Calculated properties

crystal; case; functional; remark; result
(111) face of Cu2O with no preadsorbed species; etch step F2(g) → F (on 1 Cu) + F (on 3 Cu), with the surface's Cu-Cu and Cu-Cu formed, and Cu-Cu and Cu-Cu parted (F2 breaking its F-F bond), 1.24 nm² surface cell; r2SCAN+rVV10; "a state is metallic, and so sensitive to the k-mesh; the surface is metastable, as it has a lower form; charges from the smooth valence density"; Bader charge summed over all atoms from the incoming gas in the adsorbed-product configuration -1.45 e
β-Si3N4(10-10) with NH2 and NH coverages of 4.5 and 4.5 nm⁻²; "etch step (*N)2Si(OH)2 + H2O(g) → (*N)Si(OH)3 + *NH (H2O breaking the Si-N back bond, with a neighbouring group of the surface as the proton's relay; once the site has reacted with 1 H2O), 1.32 nm² surface cell"; r2SCAN+rVV10; charges from the smooth valence density; Bader charge summed over all atoms from the incoming gas in the adsorbed-product configuration -0.40 e
bare surface of noncrystalline Al2O3; "etch step *AlBr2 + HBr(g) → *AlBr2-Br + H (on 1 Br) (HBr splitting its H-Br bond; once the site has reacted with 2 HBr), before the step the site Al has bonds of 1.70, 1.78 and 1.83 (to O) and 2.29 Å (to Br), 1.11 nm² slab cell"; r2SCAN+rVV10; "one patch of a glass that a learned potential made; the product is barely a minimum; the reference surface relaxed to a lower form; the site starts with other ligands than the equation's; charges from the smooth valence density"; Bader charge summed over all atoms from the incoming gas in the adsorbed-product configuration -0.39 e
hexagonal La2O3, clean (0001) surface; etch step CH2F2(g) → CH2F (on 1 La and 1 O) + F (on 3 La), with the surface's La-O formed (CH2F2 breaking its C-F bond), 1.20 nm² surface cell; r2SCAN+rVV10; charges from the smooth valence density; "net Bader charge on the atoms originating from the gas at the transition state -0.23 e; Bader charge summed over all atoms from the incoming gas in the adsorbed-product configuration -0.30 e"
clean rutile GeO2(110) surface; etch step Cl2(g) → Cl (on 1 Ge) + Cl (on 1 O) (Cl2 breaking its Cl-Cl bond), 1.07 nm² surface cell; r2SCAN+rVV10; "sensitive to the slab's thickness; charges from the smooth valence density"; "net Bader charge on the atoms originating from the gas at the transition state -0.20 e; Bader charge summed over all atoms from the incoming gas in the adsorbed-product configuration -0.25 e"
fluorinated monoclinic ZrO2(-111), with 18.0 F per nm²; etch step *ZrF4 + HCl(g) → *ZrF4-Cl + H (on 1 O), where Cl is shared with Zr (HCl splitting its H-Cl bond), at a site with one Zr that starts bonded to O at 1.97, O at 1.99, O at 2.24, F at 2.02, F at 2.07, F at 2.16 and F at 2.36 Å, 1.33 nm² cell; r2SCAN+rVV10; "the product is barely a minimum; the surface is metastable, as it has a lower form; charges from the smooth valence density"; Bader charge summed over all atoms from the incoming gas in the adsorbed-product configuration 0.13 e
bare AlAs (110) surface; "reaction Sb(CH3)3(g) → Sb(CH3)2* + CH3* (dissociative adsorption; Sb(CH3)2 goes to the As atom and CH3 to the Al atom) at two bonded surface atoms (bare Al and bare As), 1.36 nm² supercell"; r2SCAN+rVV10; charges from the smooth valence density; "net Bader charge on the gas-derived atoms at the transition state -0.18 e; Σq_Bader over the gas-derived atoms, products adsorbed -0.52 e"
clean InP(110); "reaction H2O(g) → OH* + H* (dissociative adsorption; OH goes to the In atom and H to the P atom) at two top atoms that face each other across a trough (bare In and bare P), 1.47 nm² cell"; r2SCAN+rVV10; charges from the smooth valence density; "net Bader charge on the gas-derived atoms at the transition state -0.51 e; Σq_Bader over the gas-derived atoms, products adsorbed -1.05 e"
a-Ta2O5 (4.7 OH/nm²); etch step HCl(g) → Cl (held as an anion, near the surface but with no covalent bond to it) + H (on 1 O) (HCl splitting its H-Cl bond, starting over Ta and O), 1.27 nm² surface cell; r2SCAN+rVV10; "one patch of a glass that a learned potential made; the surface is metastable, as it has a lower form; charges from the smooth valence density"; Bader charge summed over all atoms from the incoming gas in the adsorbed-product configuration -0.08 e